Computed values

r2SCAN run on Li3Cu13 [Amm2] finished: modulus of rigidity (G) = 44 GPa, elastic modulus = 117 GPa
r2SCAN run on Hf4TiN5 [R-3m] finished: modulus of rigidity (G) = 171 GPa, elastic modulus = 426 GPa
r2SCAN run on MgGa2SnAs4 [I-4] finished: modulus of rigidity (G) = 34 GPa, elastic modulus = 86 GPa
r2SCAN run on Cu2HgSnSeS3 [Cm] finished: modulus of rigidity (G) = 24 GPa, elastic modulus = 64 GPa
r2SCAN run on YCu2Ga2 [P4/nmm] finished: modulus of rigidity (G) = 41 GPa, elastic modulus = 109 GPa
r2SCAN+rVV10 run on Hf4ON [P2/m] finished: modulus of rigidity (G) = 118 GPa, elastic modulus = 295 GPa
r2SCAN run on Hf4CuN2 [Cmcm] finished: modulus of rigidity (G) = 120 GPa, elastic modulus = 300 GPa
r2SCAN run on LiRhBi [P4/nmm] finished: modulus of rigidity (G) = 21 GPa, elastic modulus = 56 GPa
r2SCAN+U run on Li4Mo3O8 [C2] finished: modulus of rigidity (G) = 29 GPa, elastic modulus = 78 GPa
r2SCAN+rVV10 run on ScGeSi [Cmcm] finished: modulus of rigidity (G) = 70 GPa, elastic modulus = 168 GPa
r2SCAN+D4 run on HfSe3 [P21/m] finished: modulus of rigidity (G) = 22 GPa, elastic modulus = 54 GPa
r2SCAN run on Ca5Sn2As6 [Pbam] finished: modulus of rigidity (G) = 17 GPa, elastic modulus = 45 GPa